α′-Ag₃In, under uniaxial strain of +2% in the [001] direction / DFT-PBE (remark: doubtful: the k-mesh, or the interpolation on it, may be too coarse; without LO-TO splitting) / maximum zone-center phonon frequency (no LO-TO splitting): 142 cm^-1
ordered InGa₀.₅Al₀.₅O₃ in #146 / SevenNet-0 (machine-learned potential) / C44: 62.32 GPa / Voigt-Reuss-Hill Poisson ratio ν_VRH: 0.324 / longitudinal sound velocity vl (polycrystalline): 6.523 km s⁻¹ / transverse elastic wave velocity in the polycrystal: 3.329 km s⁻¹ / Debye temperature from elastic wave velocities: 495.7 K
MoReS₄ in #187, at a pressure of 1 GPa / DFT (LDA) / total magnetic moment per atom: 0.00 Bohr magnetons per atom
PbGeCl₄ in #166 / DFT-PBE / E_f: -0.92 eV/atom
Hf4Ta3 in Imm2, at 12 GPa / DFT (LDA) / mean atomic volume: 17.9 Å^3/atom
ordered BaZr₀.₅Ti₀.₅O₃ in #123 / GW (G₀W₀@PBE) / calculated smallest valence-to-conduction band gap at the same k-point: 3.695 eV
InLa in #221, cell parameters taken from ThLa / rev-vdW-DF2 / N(E) within ~0.2 eV of EF: 0.674 states/eV per atom / Fermi-surface average of vF: 3.555 10⁵ m/s
γ-TaNO, (001)-plane biaxial strain: +0.8% / DFT-r2SCAN / CBM effective mass: 1.21 m_e
Cd₂P₂O₇ in #12 / DFT-PBE / calculated density: 4.641 g/cc / mean nearest-neighbor separation: 1.676 Å / lattice parameter a: 6.922 Å / unit-cell edge length b: 9.028 Å / c: 4.666 Å / angle between the a and c axes of the conventional cell: 101.8 deg [measured: Cd2P2O7 (P-1): density = 4.965 g/cm³]
Nb₂CO in #166, under uniaxial strain of +1% in the [11̄00] direction / DFT-PBEsol / c: 15.57 Å / calculated density: 7.891 g/cc / mean nearest-neighbor separation: 2.189 Å / distance from niobium to the closest atom in its first coordination shell: 2.135 Å / distance from niobium to the furthest atom in its first coordination sphere: 2.364 Å / strain averaged over the two transverse directions: -0.336 %
MgCdZn2O4 in Pm / DFT-PBEsol / CBM effective mass: 0.16 m_e
Zn₇S₄Se₃ in #160 / DFT-r2SCAN / E_f: -0.91 eV/atom